| Formula | Symmetry | Case | Theory | Remark | Result |
|---|---|---|---|---|---|
| reaction Rh(EtCp)(chd)* → Rh(cyclo[C(CHCH3)CHCHCHCH])(chd)* + H* on Rh(211) precovered with 7.9 NH per nm² | - | 1.78 nm² cell, chd: 1,3-cyclohexadiene | harmonic transition-state theory on r2SCAN+rVV10//rev-vdW-DF2 | the same calculation in rev-vdW-DF2 missed its lab check on clean surfaces' barriers; the slab's lower magnetic state isn't used; may be too fast, as any rise to the separated fragments isn't counted | log10 of the forward rate constant in s⁻¹ (200 °C) -3.7; log10 of the forward rate constant in s⁻¹ (300 °C) -0.9; log10 of the forward rate constant in s⁻¹ (400 °C) 1.1; log10 of the reaction probability per collision from the gas (300 °C, if the layer doesn't block it) -6.9 |
| a-SiO2 on a-InGaZnO4 | - | Ga atom (bonded to 4 O at 1.84 to 1.97 Å; 2.0 Å from the defect's centre; 2.4 Å into the amorphous InGaZnO4 from the interface) at an O vacancy (charge +2; 2.2 Å into the amorphous InGaZnO4 from the interface) in a stack | r2SCAN ΔSCF on HSE06 geometries | atoms' shifts narrowly missed their lab check; one small model of the interface; includes a wider rearrangement of the stack; an unsure alignment; the defect has rebonded away from its first site | core-level Ga 2p binding-energy shift (relative to the mean line inside the amorphous InGaZnO4 without the defect) 0.24 eV |
| Mg-substituted wurtzite ZnS (33.3% cation-site substitution) | - | 0 GPa, Zn32Mg16S48 quasirandom supercell, single configuration | GGA-PBEsol | not checked against measurements | longitudinal sound speed along c at open circuit 5.97 km/s |
| amorphous Zn2SiO4 | - | reaction Zn-O + H2 → Zn-H + H-O of one molecule with one Zn-O bond, at one 3.36 Å bond picked for a low transition state, with the attacked Zn bonded to 3 O, and the leaving O to 1 Si and 2 Zn at angles of 65°, 113° and 139° to the bond | PBE0-D3(BJ) on r2SCAN+rVV10 geometries | a learned potential made the glass; reducing the cations instead may be far more favourable; the attacked bond doesn't fully break; a higher saddle may lie on the way | calculated gap of the cell at Γ (at the transition state) 4.89 eV |
| carbon | Fd-3m, #227 | nearest-neighbor N(C)–Si(C) pair, charge -1, Cs symmetry, atom: the defect's N, with 2 C and 1 Si as neighbours | r²SCAN | - | single-atom (Einstein) wavenumber (stiffest axis, with all other atoms held) 1142 cm-1; single-atom (Einstein) wavenumber (middle axis, with all other atoms held) 1127 cm-1; single-atom (Einstein) wavenumber (softest axis, with all other atoms held) 601 cm-1 |
| first transition state in the aqueous cleavage of the Si-O bond of Si-OH at a corner of the cage Si4O6, whose other corners bear H (a cluster model of SiO2) by OH⁻ | - | 3 further explicit waters, etchant at 1 mol/L, associative path; at this point: Si-O forms and 2 H transfers | ωB97M-V/SMD//B3LYP-D4 | - | Si-O Wiberg bond order (bond to the leaving group) 0.88; intrinsic atomic orbital charge on the central Si 1.87 e; intrinsic atomic orbital charge on the leaving O -0.93 e; Si-O Wiberg bond order (forming bond) 0.25 |
| SiO2(101) (α-cristobalite, 4.9 single silanols/nm²) | - | band of the O-H stretch of weakly hydrogen-bonded OH bonded to Si and Zn (one mode per cell) at the reacting site before the step Zn-O-H* + HfCl4 → Zn-O-HfCl3* + HCl (earlier: ZnMe2 binds at O-H and loses Me as CH4, then H2O replaces the grafted group's Me with OH, releasing CH4), lateral cell size 1.6 nm² | r2SCAN+rVV10 | not checked against measurements | infrared intensity (per cell, field normal to the surface) 1.1 km/mol |
| fluorinated monoclinic HfO2(-111), with 18.3 F per nm² | - | reaction Hf(py)* + pyridine(g) → Hf(py)2* (py = pyridine) at a top Hf atom (originally bonded to 6 F; already out on the surface, 6.3 Å from its lattice site), in a rebuilt form of the surface, 1.31 nm² cell | rev-vdW-DF2//r2SCAN+rVV10 | not checked against measurements; crowded by its periodic images; the surface has many rebuilt forms, and lower ones may exist; the surface is metastable, as it has a lower form | reaction energy of the ligand's uptake -1.67 eV |